Calculated properties

crystal, symmetry, case, method, computed Eg^dir [eV]
Cs2HgF4 (001), "I4/mmm, no. 139", d_slab = 21.4 Å, r²SCAN-L, 3.602
CaSn2O3, "Pnma, no. 62", "nanosheet, 2-layer-thick film", MS0, 1.973
BaCaS2 (11-20), "P6_3/mmc, no. 194", d_slab = 10.4 Å, r²SCAN+rVV10+SOC, 2.497
RbInP (010), "C2/m, no. 12", d_slab = 10.4 Å, DFT-r2SCAN, 0.885
Ag2In2GeO6, "C2/m, no. 12", -, DFT-HSE06, 2.086
Hf4SnSe9Te, "Cm, no. 8", -, HSE06+D3, 1.016
SrAlSiH (11-20), "P3m1, no. 156", d_slab = 8.4 Å, HSEsol, 1.328
Cd6S2Se3Te, P31m, -, rSCAN, 1.220
AgP3O8, C2/m, -, HISS, 6.097
Bi3SbS6, Cmc21, "(110) surface, 8.5 Å film", DFT-HSE06, 2.210
Cd3Se2Te, Imm2, "(010) surface, 19.8 Å film", DFT-HSE06, 1.603
MgCdZn3Te5, -, "(010)-oriented film, thickness t ≈ 9 Å (ordered-cell indices), Se substitution at the outermost Te sites", DFT-HSE06, 2.518